r2SCAN gives B1 tantalum monocarbide an ω_log (r2SCAN) of 19.8 meV, a r2SCAN London penetration depth λ_L in the clean limit of 33 nm, a coherence length ξ of the defect-free superconductor calculated with the r2SCAN functional of 58 nm, a r2SCAN superconducting gap anisotropy on the Fermi surface of 26 % and a λ_ep⟨(ħω)²⟩ with the r²SCAN functional of 1236 meV².
r2SCAN predicts that La2Pd2In (space group P4/mbm) has an ω_log (r2SCAN) of 8.8 meV, a r2SCAN London penetration depth λ_L in the clean limit of 72 nm, a coherence length ξ of the defect-free superconductor calculated with the r2SCAN functional of 244 nm, a r2SCAN superconducting gap anisotropy on the Fermi surface of 42 % and a λ_ep⟨(ħω)²⟩ with the r²SCAN functional of 62 meV².
r2SCAN predicts that Nb4SnC2 (space group Cmcm) has an ω_log (r2SCAN) of 18.2 meV, a r2SCAN London penetration depth λ_L in the clean limit of 85 nm, a coherence length ξ of the defect-free superconductor calculated with the r2SCAN functional of 34 nm, a r2SCAN superconducting gap anisotropy on the Fermi surface of 27 % and a λ_ep⟨(ħω)²⟩ with the r²SCAN functional of 617 meV².
r2SCAN predicts that BaPb6Sn2 (space group P4/mmm) has an ω_log (r2SCAN) of 4.9 meV, a r2SCAN London penetration depth λ_L in the clean limit of 62 nm, a coherence length ξ of the defect-free superconductor calculated with the r2SCAN functional of 173 nm, a r2SCAN superconducting gap anisotropy on the Fermi surface of 41 % and a λ_ep⟨(ħω)²⟩ with the r²SCAN functional of 36 meV².
r2SCAN gives Y4ThAs5 (space group I4/m) an ω_log (r2SCAN) of 18.6 meV and a λ_ep⟨(ħω)²⟩ with the r²SCAN functional of 65 meV².
r2SCAN predicts that NiPdSn2 (space group Pmc21) has an ω_log (r2SCAN) of 11.1 meV and a λ⟨ω²⟩ of 53 meV².
r2SCAN predicts that LaRuSi (space group P4/nmm) has an ω_log (r2SCAN) of 12.1 meV, a r2SCAN London penetration depth λ_L in the clean limit of 69 nm, a coherence length ξ of the defect-free superconductor calculated with the r2SCAN functional of 358 nm, a r2SCAN superconducting gap anisotropy on the Fermi surface of 48 % and a λ_ep⟨(ħω)²⟩ with the r²SCAN functional of 181 meV².
r2SCAN gives hafnium phosphide (space group Fm-3m) an ω_log (r2SCAN) of 11.8 meV, a r2SCAN London penetration depth λ_L in the clean limit of 37 nm, a coherence length ξ of the defect-free superconductor calculated with the r2SCAN functional of 134 nm, a r2SCAN superconducting gap anisotropy on the Fermi surface of 58 % and a λ_ep⟨(ħω)²⟩ with the r²SCAN functional of 258 meV².
r2SCAN predicts that Zr6AgIn (space group Pm-3) has an ω_log (r2SCAN) of 14.7 meV, a r2SCAN London penetration depth λ_L in the clean limit of 73 nm, a coherence length ξ of the defect-free superconductor calculated with the r2SCAN functional of 243 nm, a r2SCAN superconducting gap anisotropy on the Fermi surface of 35 % and a λ_ep⟨(ħω)²⟩ with the r²SCAN functional of 131 meV².
r2SCAN gives monoclinic Nb6C5 (space group C2/m) an ω_log (r2SCAN) of 33.4 meV, a r2SCAN London penetration depth λ_L in the clean limit of 66 nm, a coherence length ξ of the defect-free superconductor calculated with the r2SCAN functional of 110 nm, a r2SCAN superconducting gap anisotropy on the Fermi surface of 46 % and a λ_ep⟨(ħω)²⟩ with the r²SCAN functional of 1124 meV².
r2SCAN predicts that RuZn5 (space group Immm) has an ω_log (r2SCAN) of 15.1 meV and a λ_ep⟨(ħω)²⟩ with the r²SCAN functional of 90 meV².
r2SCAN gives HfZr2N3 (space group P-3m1) an ω_log (r2SCAN) of 27.5 meV, a r2SCAN London penetration depth λ_L in the clean limit of 33 nm, a coherence length ξ of the defect-free superconductor calculated with the r2SCAN functional of 52 nm, a r2SCAN superconducting gap anisotropy on the Fermi surface of 45 % and a λ_ep⟨(ħω)²⟩ with the r²SCAN functional of 1199 meV².
r2SCAN gives Ti4CO (space group I41md) an ω_log (r2SCAN) of 32.0 meV and a λ_ep⟨(ħω)²⟩ with the r²SCAN functional of 428 meV².
r2SCAN predicts that Ba3Cu4Sb4 (space group C2/m) has an ω_log (r2SCAN) of 6.6 meV and a λ_ep⟨(ħω)²⟩ with the r²SCAN functional of 26 meV².
r2SCAN predicts that Y6N5F (space group C2/m) has an ω_log (r2SCAN) of 35.0 meV and a λ_ep⟨(ħω)²⟩ with the r²SCAN functional of 530 meV².
r2SCAN predicts that Ti2V3C4 (space group C2/m) has an ω_log (r2SCAN) of 39.8 meV and a λ_ep⟨(ħω)²⟩ with the r²SCAN functional of 822 meV².
r2SCAN gives Hf4GaC2 (space group P63/mmc) an ω_log (r2SCAN) of 15.9 meV and a λ_ep⟨(ħω)²⟩ with the r²SCAN functional of 262 meV².
r2SCAN predicts that Tc2Ge (space group I4/mmm) has an ω_log (r2SCAN) of 19.9 meV, a r2SCAN London penetration depth λ_L in the clean limit of 44 nm, a coherence length ξ of the defect-free superconductor calculated with the r2SCAN functional of 189 nm, a r2SCAN superconducting gap anisotropy on the Fermi surface of 51 % and a λ_ep⟨(ħω)²⟩ with the r²SCAN functional of 273 meV².
r2SCAN gives CrB-type niobium monoboride an ω_log (r2SCAN) of 35.0 meV and a λ_ep⟨(ħω)²⟩ with the r²SCAN functional of 472 meV².
r2SCAN gives Ta2Co (space group I4/mcm) an ω_log (r2SCAN) of 14.8 meV, a r2SCAN London penetration depth λ_L in the clean limit of 67 nm, a coherence length ξ of the defect-free superconductor calculated with the r2SCAN functional of 186 nm, a r2SCAN superconducting gap anisotropy on the Fermi surface of 43 % and a λ_ep⟨(ħω)²⟩ with the r²SCAN functional of 174 meV².
r2SCAN gives Y3SnN2 (space group P63/mmc) an ω_log (r2SCAN) of 14.8 meV and a λ_ep⟨(ħω)²⟩ with the r²SCAN functional of 168 meV².
r2SCAN predicts that Y2MoRu3 (space group P63/mmc) has an ω_log (r2SCAN) of 14.5 meV, a r2SCAN London penetration depth λ_L in the clean limit of 75 nm, a coherence length ξ of the defect-free superconductor calculated with the r2SCAN functional of 58 nm, a r2SCAN superconducting gap anisotropy on the Fermi surface of 89 % and a λ_ep⟨(ħω)²⟩ with the r²SCAN functional of 186 meV².
r2SCAN gives Sc4NbN5 (space group I4/m) an ω_log (r2SCAN) of 26.3 meV, a r2SCAN London penetration depth λ_L in the clean limit of 53 nm, a coherence length ξ of the defect-free superconductor calculated with the r2SCAN functional of 82 nm, a r2SCAN superconducting gap anisotropy on the Fermi surface of 129 % and a λ⟨ω²⟩ of 1032 meV².
r2SCAN gives Ba3O2Cl (space group P-3m1) an ω_log (r2SCAN) of 14.7 meV, a r2SCAN London penetration depth λ_L in the clean limit of 78 nm, a coherence length ξ of the defect-free superconductor calculated with the r2SCAN functional of 535 nm, a r2SCAN superconducting gap anisotropy on the Fermi surface of 54 % and a λ_ep⟨(ħω)²⟩ with the r²SCAN functional of 170 meV².
r2SCAN gives CaZrAs2 (space group R-3m) an ω_log (r2SCAN) of 18.2 meV and a λ_ep⟨(ħω)²⟩ with the r²SCAN functional of 70 meV².